Computed values

Formula, System, Functional, Remark, Bond distance R(O–Mg) [Å], Substrate–adsorbate bond distance d(O–Mo) [Å]
bare (100) face of MgO, "surface O atom (bonded to 4 Mg, and to Mo of the adsorbate; 0.5 Å above the adsorbate-free surface's top heavy atom) beside intact adsorbed MoF6, coverage 0.71 × 10¹⁴ cm⁻²", r²SCAN+rVV10, a bond of the surface opens, 2.28, 1.92